Simulation summary

Within PET-OMAD-S (machine-learned potential), ZnMg<sub>5</sub>O<sub>6</sub> [P-4m2] (under an applied pressure of 1.5 GPa) is found to have a mean lattice thermal conductivity at 300 K of 24.94 W/(m K), a lattice thermal conductivity across the c axis at 300 K of 23.21 W/(m K), a lattice thermal conductivity along the c axis at 300 K of 28.40 W/(m K) and a mean lattice thermal conductivity at 300 K with a single isotope of each element of 26.38 W/(m K). Within DFT-PBEsol, ZnNiRuY<sub>2</sub> [Imm2] ((001)-plane biaxial strain: -2%) is found to have a volume of 18.2 Å³/atom. Within DFT-HSE06, BaCaMg [I4mm] is found to have a volume of 43.0 Å³/atom. HfTiTe6 [Pm] was studied in r²SCAN+D3(BJ), where its energy of formation equals -0.65 eV/atom. Within PET-OMAD-S (machine-learned potential), In2Ga2AlP5 [R3m] is found to have an energy of formation of -0.33 eV/atom. Within r²SCAN+D3(BJ), AuBr3 [P-1] (at 4.5 GPa) is found to have a lowest optical phonon at the zone centre (negative if imaginary) of 47.42 cm⁻¹. Within DFT (LDA), Ga<sub>2</sub>CS [I-42d] ((100)-plane biaxial strain: -2.4%) is found to have a computed smallest direct gap of 1.457 eV. ordered ZnS<sub>0.8</sub>Se<sub>0.2</sub> [R3m] was studied in DFT-PBEsol, where its mean electron mass equals 0.15 m_e.